{"compound": "2,2,6,6-tetramethyl-3,5-heptanedione (enol) adsorbed on hydroxylated monoclinic ZrO2(-111), with 4.5 bridging OH per nm²", "system": "coverage 0.56 per nm², reacted: split into C11H19O2 (on Zr) and H (on O), 1 O-H bond opened", "method": "ωB97M-V//r²SCAN+rVV10", "remark": "not checked against measurements; other products may be lower", "adsorption energy of the reacted state relative to the gas-phase molecule (negative if exothermic) [eV]": -2.05}
{"compound": "amorphous InGaZnO4 (cooled at 270 K/ps)", "system": "In atom (bonded to 6 O at 2.10 to 2.21 Å), defect-free, quenched sample 4", "method": "r²SCAN with semicore states", "remark": "such values missed their lab check, which had only other elements; a learned potential made the glass", "C_Q(¹¹⁵In) [MHz]": -167}
{"compound": "glassy In2O3", "system": "In atom (bonded to 5 O; to 6 O without the defect; 2.47 Å from the defect) at an O vacancy (charge +2; the missing O was bonded to 4 In; nearest metals In at 2.3 Å, In at 2.5 Å, In at 2.5 Å, In at 2.6 Å and In at 3.1 Å)", "method": "r²SCAN", "remark": "such values missed their lab check, which had only other elements; a learned potential made the glass", "C_Q(¹¹⁵In) [MHz]": 230, "electric-field-gradient (EFG) asymmetry η": 0.34}
{"compound": "gaseous FeCl(CO)3", "system": "name: tricarbonylchloroiron", "method": "r²SCAN-D4//ωB97X-D3(BJ)", "remark": "not checked against measurements; a ground state's spin is unsure", "vertical ionization potential [eV]": 8.80, "adiabatic ionisation potential (AIP) [eV]": 8.54, "vertical first electron affinity [eV]": 1.64, "EA_ad [eV]": 3.02}
{"compound": "low quartz (SiO2)", "system": "C substituting for Si adjacent to Mg substituting for Si, net charge -2 e", "method": "r²SCAN", "remark": "such values missed their lab check", "initial-state chemical shift of the silicon 2p binding energy for one atom 3.9 Å from the centre of the defect, referenced to the perfect lattice [eV]": -2.51, "initial-state chemical shift of the oxygen 1s binding energy for one atom 4.2 Å from the centre of the defect, referenced to the perfect lattice [eV]": -1.19, "initial-state chemical shift of the silicon 2p binding energy for one atom 4.5 Å from the centre of the defect, referenced to the perfect lattice [eV]": -2.41}
{"compound": "interstitial O at the 52.2° Σ75 asymmetric GB in bcc Mo with (3 -4 0)/(2 -11 10) planes", "system": "MLIP stability rank 104/142 (rank 1 most stable), solute coverage 0.67 atoms/nm²", "method": "GGA-PBEsol", "remark": "not checked against measurements", "binding energy relative to the solute's most stable bulk Mo site, negative when bound [eV]": -0.95}
{"compound": "a-Al2O3 with an OH site density of 7.2 sites/nm²", "system": "reaction [C6H6N]* + Mo(MeCp)(CO)2(NO) → [C6H6N]Mo(MeCp)(CO)(NO)* + CO (Mo(MeCp)(CO)2(NO) = dicarbonyl(methylcyclopentadienyl)(nitrosyl)molybdenum) at a full inhibitor layer of aniline (bound by aniline + OH* → C6H6N* + H2O; 4.5 per nm²), less one molecule per cell,, A = 1.11 nm² per cell", "method": "HSE06-D3(BJ)//r²SCAN+rVV10", "remark": "not checked against measurements; an unconfirmed saddle; one patch of a glass that a learned potential made; the slab has a lower form", "energy of the transition state with respect to the separated reactants [eV]": 1.56, "barrier height measured from the adsorbed state [eV]": 2.24}
{"compound": "an adlayer of NH3 on Al-terminated Al3Ta(110)", "system": "1.4 nm² cell", "method": "rev-vdW-DF2", "remark": "not checked against measurements", "integral adsorption energy per adsorbate at 0.7 nm⁻² (negative if bound) [eV]": -0.86, "integral adsorption energy per adsorbate at 2.9 nm⁻² (negative if bound) [eV]": -0.72, "integral adsorption energy per adsorbate at 4.3 nm⁻² (negative if bound) [eV]": -0.65, "integral adsorption energy per adsorbate at 5.7 nm⁻² (negative if bound) [eV]": -0.55}
{"compound": "the reaction Ru(cymene)(chd)* → Ru(chd)* + cymene* on Ru(0001) precovered with 0.6 cymene per nm²", "system": "1.59 nm² cell, chd: 1,3-cyclohexadiene, cymene: p-cymene", "method": "harmonic transition-state theory on rev-vdW-DF2", "remark": "this method missed its lab check on clean surfaces' barriers; the barrier may be too high, as the path starts above the reactants' lowest state; may be too fast, as any rise to the separated fragments isn't counted", "log10 kf(200 °C) in s⁻¹": 3.4, "log10 kf(300 °C) in s⁻¹": 5.1, "log10 kf(400 °C) in s⁻¹": 6.3}
{"compound": "hydrogenated amorphous silicon, with 10% H (modelled as H12Si108)", "system": "reaction Si-Si + NH3 → Si-NH2 + H-Si of one molecule with one Si-Si bond, at one 2.49 Å bond picked for a low transition state, with the attacked Si bonded to 4 Si, and the leaving Si to 4 Si at angles of 82°, 111° and 132° to the bond, before the molecule comes", "method": "r²SCAN+rVV10", "remark": "a learned potential made the glass", "Bader charge on Si at the site of attack [e]": -0.03, "atoms-in-molecules (AIM) net charge of the leaving silicon [e]": -0.03}
{"compound": "amorphous HfO2 with 6.7 OH per nm²", "system": "tetrakis(dimethylamido)titanium adsorbed, 1.19 nm² cell", "method": "transition-state theory on optB88-vdW//r²SCAN+rVV10", "remark": "not checked against measurements; includes a rearrangement of the surface; one patch of a glass that a learned potential made", "Arrhenius activation energy of molecular desorption at 250 °C [eV]": 1.58, "log10[k_des,mol (s⁻¹)] at 150 °C": 3.7, "log10[k_des,mol (s⁻¹)] at 250 °C": 7.3, "log10[k_des,mol (s⁻¹)] at 350 °C": 9.7, "log10[k_des,mol (s⁻¹)] at 450 °C": 11.5}
{"compound": "single ruthenium adatom on one pseudomorphic layer of Ru on Ta(110)", "method": "RPBE", "remark": "the same calculation in r2SCAN+rVV10 missed its lab check on metal adatoms; the adatom is partly embedded, or the surface buckles under it; the clean slab's structure differs between functionals; the added element's arrangement is assumed", "atomic adsorption energy with respect to the isolated atom (negative means binding) [eV]": -5.441}
{"compound": "wurtzite AlN", "space_group": "#186", "system": "Ta substituting for Al, neutral charge state, spin magnetic moment 2 μB", "method": "GGA-PBEsol", "on-site force constant of Ta along the softest direction [eV/Å²]": 14.3, "on-site force constant of Ta along the intermediate principal axis [eV/Å²]": 32.4, "Ta self-force constant along the stiffest principal axis [eV/Å²]": 32.4}
{"compound": "rutile-structured TiO2 with 2 aluminum substituted for titanium and 1 missing oxygen atom per 16 formula units", "system": "film orientation: (110), strain: 50% of that for lattice match to MoO2, configuration: lowest-energy found, space group: Cm, axes: ideal rutile (a ≤ b)", "method": "r²SCAN+rVV10", "remark": "not checked against measurements; the rutile cell can't hold a distortion that may lower it; for one orientation of the dopants; undoped rutile TiO2 comes out much too soft; includes local shifts around the defects", "average a-axis polar displacement of titanium atoms [angstrom]": 0.036, "average polar shift of Ti in the b direction [angstrom]": 0.036, "mean Ti polar displacement ⟨uc⟩ [angstrom]": 0.019}
{"compound": "monoclinic β polymorph of Ga2O3 (C2/m) with Ga-site Sb doping (site fraction 4.17%, dopant density 1.6×10²¹/cm³)", "system": "ordered array of neutral impurities, 6 nearest-neighbor O, pure host's r2SCAN lattice, local symmetry Cs, spin-orbit coupling neglected", "method": "TASK on r²SCAN geometries", "remark": "not checked against measurements; another form is close in energy, and other methods may prefer it", "v_doped/v_undoped (conduction band velocity, supercell folding corrected, at the filling level for one electron per dopant)": 0.95, "unfolded conduction-band spectral weight at the Fermi level expected for one electron per dopant [%]": 84, "relative Sb weight in conduction-band states at the one-electron-per-dopant filling level [%]": 2.7, "projected weight of the undoped conduction band on the atom to be replaced, at the level one electron per dopant would reach [%]": 2.1}
{"compound": "non-crystalline In-Ga oxide of metal composition In:Ga = 3:1", "system": "O atom (bonded to 2 In and 1 Ga; 3.01 Å from the defect) at an O vacancy (charge 0; the missing O was bonded to 1 In and 2 Ga; nearest metals Ga at 1.5 Å, In at 1.9 Å, Ga at 2.4 Å, Ga at 2.7 Å and Ga at 3.5 Å)", "method": "r²SCAN", "remark": "not checked against measurements; a learned potential made the glass; with the core hole its sign may differ", "initial-state oxygen 1s core-electron binding energy minus its mean value in the film without defects [eV]": -0.78, "initial-state O 1s core-level shift (CLS) from the same atom's binding energy in the pristine structure [eV]": -0.18}
{"compound": "monocation [Y(C2O4)(H2O)7]⁺ in water solution", "system": "tricapped trigonal prismatic, singlet, ligand bound by 2 carboxyl O; ligand, in any protonation state: oxalate", "method": "B3LYP-D4/C-PCM with no outer waters", "length of the O–H bond to the most positive H atom [angstrom]": 0.969, "zero-point vibrational energy [kJ/mol]": 515.2, "coordination number of yttrium": 9}
{"compound": "zincblende AlN with 4.17% of the cations replaced by Ti and 4.17% of the anions by C", "system": "fully relaxed, single Al46Ti2C2N46 SQS", "method": "r²SCAN", "remark": "not checked against measurements", "a-axis lattice parameter [angstrom]": 4.388}
{"compound": "NiAl", "space_group": "Pm-3m", "system": "Rh migration by the vacancy mechanism, on Al's site, paired with a vacancy of Al", "method": "r²SCAN", "remark": "this method missed its lab check; a lower, disordered structure isn't counted; an upper bound", "extrinsic diffusion activation energy (fixed vacancy concentration) [eV]": 2.03}
{"compound": "ring opening of adsorbed cyclo[CCHCHCHCHCH] to adsorbed CHCHCHCHCCH on the mixed N/Ti-terminated TiN(100) surface", "method": "optB88-vdW//rev-vdW-DF2", "remark": "not checked against measurements", "ΔrE for separately adsorbed species [eV]": 1.97}
{"compound": "Br–Ta pair (neutral atoms, isolated)", "system": "pair potential normalized to the Coulomb repulsion of the bare nuclei, lowest electronic state obtained", "method": "scalar-relativistic r²SCAN", "remark": "not checked against measurements; lacks spin-orbit coupling, which matters here", "screening function φ(1.8 Å)": 0.000107, "screening function φ(2 Å)": -0.000105, "screening function φ(2.2 Å)": -0.000222}
{"compound": "splitting of the silicon–hydrogen bond of Si(GeH3)F2–H (a cluster mimicking SiGe) by the HF2⁻ anion in water", "system": "associative pathway, 3 additional explicit waters, etchant concentration 1 mol/L", "method": "PBE0-D3(BJ)/SMD//B3LYP-D4", "remark": "this method missed its lab check; in ωB97M-V/SMD it lies below a neighboring minimum, so is no barrier from that side", "Gibbs free energy change at 25 °C from the separated reactants to transition state 1 (Si-F bond-forming step) [kJ/mol]": 27.9}
{"compound": "InCl3 adsorbate on a clean RuAl(110) substrate", "system": "coverage 1.00 per nm², reacted: split into InCl (on Ru) and 2 × Cl (on Al and Ru), 2 In-Cl bonds opened", "method": "rev-vdW-DF2", "minimum In-Ru distance between adsorbate In and surface Ru [angstrom]": 2.63}
{"compound": "antiparallel bilayer PtS2 with AbC AcB stacking", "system": "biaxial strain of +4%, stacking sequence read from the bottom up, capital letters denote anions", "method": "r²SCAN+rVV10", "remark": "not checked against measurements", "distance from the top atomic plane of the lower layer to the bottom atomic plane of the upper layer [angstrom]": 2.804, "electrostatic potential step Δφ across the slab (vacuum above minus below) [mV]": 99.0, "rigid-layer shear mode frequency [cm⁻¹]": 20.2, "interlayer breathing frequency ωLB in the rigid-layer model [cm⁻¹]": 31.7, "site-averaged interlayer electrostatic potential difference φ_upper − φ_lower [mV]": 92.4, "interlayer charge transfer (electrons moved from the lower to the upper layer) [×10¹² cm⁻²]": -3.77}
{"compound": "bare Co(0001) slab", "system": "S atom (in CH3S; bonded to C, and to 3 Co of the surface) of reacted MeSH (split into CH3S (on Co) and H (on Co)), adsorption density 1.19 nm⁻²", "method": "RPBE ΔSCF on r²SCAN+rVV10 geometries", "remark": "not checked against measurements; other products may be lower", "core-level S 2p3/2 binding-energy shift (relative to S bonded to H and C in gaseous MeSH, after adding the adsorbate-free surface's work function) [eV]": -2.33}
{"compound": "ZnSe", "space_group": "F-43m", "system": "Cu on Zn's site at the coherent twin boundary on (111), a rotation twin, charge -1", "method": "PBEsol on r²SCAN geometries", "remark": "not checked against measurements", "dopant segregation energy at the site closest to the fault plane, taken from the side of the polar fault with the lower dopant energy, negative values meaning segregation is favored [eV]": 0.011, "dopant segregation energy at the most favorable site near the fault, taken from the side of the polar fault with the lower dopant energy, negative values meaning segregation is favored [eV]": 0.000}
{"compound": "the aqueous reaction HF + GeH2(OH)(GeH3) → H2O + GeH2F(GeH3)", "system": "undissociated molecules at 1 mol/L in pure water, no explicit solvent", "method": "r²SCAN-D4/SMD//B3LYP-D4", "remark": "checked against only a few measurements; the continuum hydrates HF too weakly", "reaction free energy at 25 °C [kJ/mol]": -33.8}
{"compound": "O interstitial in 3:2:1 (In:Ga:Zn) amorphous In-Ga-Zn oxide", "system": "at a site where it rests at charge 0 as a peroxide ion, with O bonded to Ga at 1.89 Å, Ga at 2.06 Å, and O bonded to Ga at 2.08 Å, In at 2.15 Å, In at 2.34 Å, Fermi level at the conduction band minimum, against ½O2", "method": "HSE06 (relaxed in HSE06)", "remark": "a learned potential made the glass; not checked against measurements, and a related check on crystals missed; one site in one model", "charged-state formation energy (q = 0) [eV]": 0.90, "charged-state formation energy (q = -1) [eV]": 0.46, "charged-state formation energy (q = -2) [eV]": -0.45}
{"compound": "single Ru adatom on graphene under 3% of biaxial tension", "method": "GGA-PBEsol", "remark": "the same calculation in r2SCAN+rVV10 missed its lab check on metal adatoms", "atomic adsorption energy with respect to the isolated atom (negative means binding) [eV]": -2.732}
{"compound": "gaseous HfCl3(OtBu)", "system": "name: (tert-butoxo)trichlorohafnium", "method": "ωB97M-V//ωB97X-D3(BJ)", "energy change on structural relaxation of the cation after vertical ionization [eV]": -0.83}
{"compound": "Si(100)-(2×1) with two H per dimer, one on each dimer atom", "system": "reaction SiH2I2 → SiH2I* + I* (opening one of the surface's Si-Si bonds), A = 1.18 nm² per cell", "method": "r²SCAN+rVV10", "length of the new Si-Si bond in the product [Å]": 2.36, "length of the new I-Si bond in the product [angstrom]": 2.48}
{"compound": "monoclinic (P21/c) HfO2 where La and Ti occupy 12.5% and 6.25% of the cation sites and compensating vacancies occupy 3.12% of the O sites", "system": "fully relaxed, single Hf26La4Ti2O62 SQS", "method": "HSE06", "remark": "not checked against measurements", "direction-averaged optical permittivity": 4.30}